Calculated properties

| compound | space group | case | functional | mean NN distance [Å] | slab thickness d between the centres of the outermost atoms [Å] | closest atom–atom distance [Å] |
|---|---|---|---|---|---|---|
| (110) Li₂PtSb surface | F4̄3m | 9.0-Å-thick slab | PBE | 2.634 | 7.379 | 2.573 |
| InCu3O2 | R-3m | (0001) surface, 13.1 Å film | PBE | 1.958 | 10.66 | 1.839 |